Calculated properties

## a-ZnO–ZrO₂–In₂O₃ (72.9 mol% ZnO, 22.9 mol% ZrO₂, 4.2 mol% In₂O₃)
r²SCAN+rVV10 results
remark: a learned potential made the glass
harmonic heat capacity (500 K): 0.541 J/(g K)
harmonic heat capacity (600 K): 0.555 J/(g K)